First-principles data

When a (001)-oriented slab of Ag₄Cu (thickness ≈ 11 Å, indexed as {103} in the underlying tetragonal cell, Pd substituted for the outermost Ag) is calculated with PBEsol, the density of states within about 0.2 eV of the Fermi level is 0.336 states/eV per atom.

We ran r2SCAN+SOC on orthorhombic Pt₂B(010) surface (Pnnm) (film 13.9 angstroms in thickness) (remark: doubtful) and found that its density of states within about 0.2 eV of the Fermi level is 0.302 states/eV per atom.

We ran LDA on trigonal CoAl₅(112̄0) surface (P3̄m1) (film 8.4 angstroms in thickness) (remark: doubtful) and found that its density of states within about 0.2 eV of the Fermi level is 0.596 states/eV per atom.

When cubic WRu₁₂(001) surface (Im3̄) (film 10.7 angstroms in thickness) is calculated with HSE06, the density of states within about 0.2 eV of the Fermi level is 0.851 states/eV per atom.

We ran HSE06 on tetragonal U₂W (I4/mmm) and found that its density of states within about 0.2 eV of the Fermi level is 1.544 states/eV per atom and its mean Fermi velocity is 2.949 10⁵ m/s.

When tetragonal Zr₂AgAl₂(100) surface (P4/mbm) (film 9.9 angstroms in thickness) is calculated with r2SCAN, the density of states within about 0.2 eV of the Fermi level is 0.648 states/eV per atom.

When monoclinic AuSn₂ (C2/c) is calculated with vdW-DF2, the density of states within about 0.2 eV of the Fermi level is 0.431 states/eV per atom.

When tetragonal RuPt₂Ni₂Al₅(110) surface (P4mm) (film 4.2 angstroms in thickness) is calculated with PBEsol, the density of states within about 0.2 eV of the Fermi level is 0.556 states/eV per atom.

When the (11-20) surface of Pt2AgCu4 (R3m) (5.4 Å film) is calculated with r2SCAN, the density of states within about 0.2 eV of the Fermi level is 0.343 states/eV per atom.

We ran PBEsol on cubic TiPdNiGa (F4̄3m) and found that its density of states within about 0.2 eV of the Fermi level is 0.827 states/eV per atom, its mean Fermi velocity is 2.830 10⁵ m/s, its shear modulus (Hill average) is 31.19 GPa, its Young's modulus (Hill average) is 88.53 GPa, its elastic constant C11 is 192.2 GPa and its elastic constant C12 is 178.2 GPa.

When the (010) surface of Cr2Pd6Ni (Fmmm) (11.1 Å film) is calculated with PBEsol (remark: not the ground state), the density of states within about 0.2 eV of the Fermi level is 1.271 states/eV per atom, the spin polarisation near the Fermi level is 58.81 % and the largest spin moment on one atom is 2.309 μB.

We ran PBEsol on a (101̄1)-oriented slab of Mn₃Sn₂ (thickness ≈ 9 Å, Si substituted for the outermost Sn) (remark: doubtful) and found that its density of states within about 0.2 eV of the Fermi level is 0.910 states/eV per atom, its spin polarisation near the Fermi level is -9.65 % and its largest spin moment on one atom is 2.718 μB.